Formula & Space group & Theory & Remark & Bulk over shear modulus & Longitudinal sound speed [km/s] & Transverse sound speed [km/s] & Mean sound speed [km/s] & Debye temperature [K] & Minimum lattice thermal conductivity [W/(m K)] \\
\hline
CaGeSeO$_6$ & P312, No. 149 & r2SCAN & - & 1.86 & 6.94 & 3.88 & 4.32 & 568 & 1.6 \\
Mn$_3$Ta$_2$S$_8$ & Pbam, No. 55 & r2SCAN & metallic, and in good metals electrons carry most of the heat & 1.23 & 3.48 & 2.17 & 2.39 & 261 & 0.58 \\
Mn$_2$Ti$_3$Sn(PO$_4$)$_6$ & R3, No. 146 & r²SCAN+U & - & 2.41 & 7.90 & 4.08 & 4.57 & 584 & 1.6 \\
BaYMn$_2$O$_5$ & P4/nmm, No. 129 & r²SCAN+U & - & 1.89 & 6.27 & 3.49 & 3.89 & 491 & 1.3 \\
Ag$_3$Mg$_2$PtO$_6$ & C2/m, No. 12 & r2SCAN & metallic, and in good metals electrons carry most of the heat & 3.32 & 4.95 & 2.29 & 2.58 & 331 & 0.99 \\
NiV2F12 & P-1 & r²SCAN+U+rVV10 & - & 1.36 & 3.86 & 2.35 & 2.60 & 339 & 0.92 \\
VMo2S4 & C2/m & r2SCAN & - & 1.40 & 5.99 & 3.63 & 4.01 & 468 & 1.1 \\
Sc$_2$OCl$_2$ & C2/m, No. 12 & r²SCAN+rVV10 & - & 1.81 & 4.65 & 2.62 & 2.92 & 322 & 0.76 \\
Cs$_2$LiCr$_3$F$_{12}$ & R$\bar{3}$m, No. 166 & r²SCAN+U & - & 1.78 & 4.67 & 2.64 & 2.94 & 355 & 0.91 \\
MnWN$_2$ & Pbcm, No. 57 & r2SCAN & - & 2.04 & 6.35 & 3.46 & 3.86 & 530 & 1.6 \\
V5Se4 & C2/m & r2SCAN & metallic, and in good metals electrons carry most of the heat & 1.46 & 4.52 & 2.70 & 2.99 & 337 & 0.79 \\
Sr3Ag2Al9 & Immm & r2SCAN & metallic, and in good metals electrons carry most of the heat & 1.26 & 5.57 & 3.46 & 3.81 & 407 & 0.90 \\
Hf2N2Se & P-3m1 & r2SCAN & - & 1.91 & 5.27 & 2.93 & 3.26 & 394 & 1.0 \\
Ba$_2$Sr$_6$MnTi$_7$O$_{24}$ & Cmm2, No. 35 & r²SCAN+U & - & 1.44 & 7.61 & 4.57 & 5.05 & 656 & 1.8 \\
Nb$_2$Ru$_5$GaB$_2$ & P4/mbm, No. 127 & r2SCAN & metallic, and in good metals electrons carry most of the heat & 1.90 & 6.82 & 3.79 & 4.22 & 538 & 1.5 \\
Y$_4$Se$_2$S & R$\bar{3}$m, No. 166 & r²SCAN+rVV10 & metallic, and in good metals electrons carry most of the heat & 1.76 & 5.03 & 2.86 & 3.18 & 325 & 0.71 \\
YRh$_2$Pd$_3$ & Cmmm, No. 65 & r2SCAN & metallic, and in good metals electrons carry most of the heat & 2.46 & 5.16 & 2.65 & 2.97 & 343 & 0.87 \\
Rh4Pt5Zn & P4/mmm & r2SCAN & metallic, and in good metals electrons carry most of the heat & 2.50 & 4.79 & 2.45 & 2.74 & 335 & 0.91 \\
V$_2$WRu$_3$ & P4/mmm, No. 123 & r2SCAN & metallic, and in good metals electrons carry most of the heat & 2.74 & 6.02 & 2.98 & 3.35 & 415 & 1.2 \\
AgBO2 & Cc & r2SCAN & - & 2.22 & 3.00 & 1.59 & 1.78 & 218 & 0.58 \\
AlNbO4 & Pbcn & r2SCAN & - & 2.08 & 8.98 & 4.87 & 5.43 & 749 & 2.2 \\
MgSb$_4$Se$_7$ & P$\bar{3}$m1, No. 164 & r²SCAN+rVV10 & - & 1.68 & 3.47 & 2.00 & 2.22 & 222 & 0.47 \\
C$_{16}$H$_{12}$FeN$_6$S$_4$ & P2$_1$/c, No. 14 & r²SCAN+rVV10 & - & 1.90 & 3.84 & 2.13 & 2.38 & 309 & 0.86 \\
TiRhPdZn & I$\bar{4}$m2, No. 119 & r2SCAN & metallic, and in good metals electrons carry most of the heat & 2.52 & 5.57 & 2.84 & 3.18 & 391 & 1.1 \\
ZrCo$_5$P$_2$ & Immm, No. 71 & r2SCAN & metallic, and in good metals electrons carry most of the heat & 1.78 & 6.93 & 3.93 & 4.37 & 572 & 1.6 \\
Ca$_3$HfRh$_4$ & P4/mmm, No. 123 & r2SCAN & metallic, and in good metals electrons carry most of the heat & 2.29 & 4.37 & 2.29 & 2.57 & 287 & 0.70 \\
Sr$_2$Cu$_3$O$_4$Br$_2$ & I4/mmm, No. 139 & r2SCAN & - & 2.06 & 4.61 & 2.50 & 2.79 & 315 & 0.77 \\
Sc$_2$Mg$_3$Ag$_2$Au & P$\bar{4}$m2, No. 115 & r2SCAN & metallic, and in good metals electrons carry most of the heat & 2.16 & 4.36 & 2.33 & 2.61 & 289 & 0.70 \\
MoRh$_4$Pt$_3$ & I4/mmm, No. 139 & r2SCAN & metallic, and in good metals electrons carry most of the heat & 2.10 & 5.38 & 2.91 & 3.24 & 396 & 1.0 \\
V2O5 & P21/c & r²SCAN+rVV10 & - & 1.00 & 4.71 & 3.08 & 3.38 & 437 & 1.1 \\
Cs2Cd2Te2S & C2/m & r²SCAN+rVV10 & - & 2.02 & 2.66 & 1.45 & 1.62 & 145 & 0.28 \\
Cd(SO$_2$)$_2$(AsF$_6$)$_2$ & Fdd2, No. 43 & r2SCAN & - & 1.66 & 2.88 & 1.66 & 1.85 & 230 & 0.60 \\